DFT results

* Ti adatom on hcp Ru(10-10), one per simulation cell, terminated with the top layer 0.78 Å above the second layer, surface cell area 92 Å²: r²SCAN d_Ru-Ti (mean, added atom–substrate bonds) 2.49 angstrom